1. RaO (radium oxide) (P6₃/mmc): HSE06 theoretical E_g 2.46 eV